Simulation summary

| Crystal | Symmetry | System | Theory | Remark | Result |
|---|---|---|---|---|---|
| Al4TeSeS2 | Cm | - | rev-vdW-DF2 | - | formation energy -0.74 eV/atom |
| Pd5SnSi | P4/mmm | neutral Si vacancy, 28-atom cell, from the pure elements | SCAN+rVV10 | doubtful: it includes the strain energy of another functional's geometry | formation energy E_f 4.43 eV |
| PtAgBi2O6 | R3 | P substituting for O (4-fold site), 1 in 18 | hybrid DFT (HSE06) | doubtful: the average over energy may be far from the value at the Fermi level itself, and can even change the other way | D(E) averaged from about 0.4 eV below to about 0.4 eV above E_F 0.200 states/eV per atom |
| AuCuIn4 | P4/mmm | - | WC | - | D(E) averaged from about 0.2 eV below to about 0.2 eV above E_F 0.336 states/eV per atom |
| Pt2AuCu5 | I4/mmm | neutral V(Cu) center (next to 2 Au, 6 Cu and 4 Pt), 32-atom cell | DFT (r2SCAN) | - | mean outward displacement of first-shell atoms from the defect site -0.021 Å; largest displacement magnitude among host-lattice atoms 0.076 Å |
| Pb2Sn2SSe3(110) surface | P4mm | 14.9 Å film | DFT (PBEsol) | - | ionization potential 4.10 eV |
| Ni2AlP(010) surface | P21/c | 10.9 Å film | hybrid DFT (HSE06) | - | D(E) averaged from about 0.2 eV below to about 0.2 eV above E_F 0.280 states/eV per atom |
| Mn2GeI6 | P-31m | 2D form, 1 layer | DFT (r2SCAN) | not the ground state | magnetization M 1.11 Bohr magnetons per atom |
| La3AuAl3Si2(10-10) surface | P-62m | 6.2 Å film | HISS | - | D(E) averaged from about 0.2 eV below to about 0.2 eV above E_F 0.249 states/eV per atom |
| Nb10Si6C | P-31m | neutral Si vacancy, 34-atom cell | r2SCAN+SOC | - | D(E) averaged from about 0.4 eV below to about 0.4 eV above E_F 0.462 states/eV per atom |
| PdTa2Te6 | C2/m | sheet, 1 layer | hybrid DFT (HSE06) | - | theoretical energy band gap 0.00 eV |
| In7AlAs8 | Pmm2 | neutral As-on-In antisite (site 3 of 5), 32-atom cell, from the pure elements | DFT (PBEsol) | doubtful: it includes the strain energy of another functional's geometry | formation energy E_f 1.47 eV |
| CrRh5(010) surface | Cmmm | 11.2 Å film | DFT (r2SCAN) | - | magnetization M 0.21 Bohr magnetons per atom |
| Na2Pb2S3 | P-1 | Sb substituting for Pb, 1 in 10 | DFT (r2SCAN) | - | a 4.304 Å; length of lattice vector b 7.016 Å; c-axis length 7.323 Å; doped-site bond distance d_avg, averaged over the 5 nearest neighbours 2.872 Å; lattice volume change on a per-atom basis -0.896 % |
| ZrTi3C2S2(11-20) surface | P3m1 | 4.8 Å film | DFT (r2SCAN) | - | D(E) averaged from about 0.2 eV below to about 0.2 eV above E_F 0.388 states/eV per atom |
| A15 Cr3Si | - | Pd(Cr) center, 1 in 24 | hybrid DFT (HSE06) | - | D(E) averaged from about 0.4 eV below to about 0.4 eV above E_F 0.504 states/eV per atom |
| In3Ga2Al3N8 | Cmm2 | neutral Al-on-Ga antisite (site 1 of 2), 32-atom cell, from the pure elements | MACE-MPA-0 (machine-learned potential) | - | formation energy E_f -1.83 eV |
| Zr2Pd3NiAl2(11-20) surface | P3m1 | 4.2 Å film | r2SCAN+rVV10 | - | D(E) averaged from about 0.2 eV below to about 0.2 eV above E_F 0.761 states/eV per atom |
| AuAg3 | C2/m | neutral V(Au) center, 36-atom cell | DFT (r2SCAN) | - | mean outward displacement of first-shell atoms from the defect site -0.044 Å; largest displacement magnitude among host-lattice atoms 0.061 Å |
| GaAl7P4As4 | P1 | neutral V(P) center (site 4 of 4), 32-atom cell, from the pure elements | MACE-MPA-0 (machine-learned potential) | - | formation energy E_f 3.25 eV |
| TiPt12Sn3 | P4/mmm | neutral V(Pt) center (site 4 of 5), 32-atom cell | DFT (r2SCAN) | - | D(E) averaged from about 0.4 eV below to about 0.4 eV above E_F 0.325 states/eV per atom |
| CuSnSbSe3(010) surface | P21/m | 8.0 Å film | SCAN+rVV10 | - | ionization potential 5.04 eV |
| CoNiB2 | C2/m | - | PET-OMat-S (machine-learned potential) | - | arithmetic mean of the Voigt and Reuss shear moduli 122.9 GPa; Hill-averaged Young's modulus 320.7 GPa; Poisson's ratio from the Hill-averaged bulk and shear moduli 0.305; isotropic aggregate V_P 7.740 km/s; speed of sound (shear waves, polycrystal) 4.101 km/s; θ_D from elastic constants 684.8 K |
| Ca3UO6 | R-3 | Cd substituting for Ca, 1 in 12 | DFT (PBEsol) | - | theoretical largest gap near E_F 2.230 eV; theoretical E_LUMO − E_HOMO 2.230 eV |
| SrAu4CuGa2 | R-3m | (10-10) surface, 3.8 Å film | PET-OMat-S (machine-learned potential) | - | specific surface energy 0.71 J m⁻² |
| Au2Sb(11-20) surface | P63/mmc | 6.2 Å film | hybrid DFT (HSE06) | doubtful: it includes the strain energy of another functional's geometry | specific surface energy 0.72 J m⁻² |
| CaCr2B6 | Immm | - | hybrid DFT (HSE06) | - | theoretical energy band gap 0.00 eV |
| Rh2NiInB | P4/mmm | - | DFT (r2SCAN) | - | B_0 205 GPa |
| VMoIr6 | P-6m2 | - | hybrid DFT (HSE06) | - | D(E) averaged from about 0.4 eV below to about 0.4 eV above E_F 0.404 states/eV per atom |
| MnNb2S6 | C2/m | - | DFT-LDA | not the ground state | magnetization M 0.33 Bohr magnetons per atom |
| Sc5SiTe4(100) surface | I4/m | 13.6 Å film | DFT (PBEsol) | - | specific surface energy 0.91 J m⁻² |
| YZrPSe | R3m | - | DFT (r2SCAN) | - | a 3.829 Å; c-axis length 20.30 Å; mass per unit volume 5.606 g cm⁻³; mean nearest-neighbour distance 2.689 Å; separation of the closest pair of atoms 2.588 Å |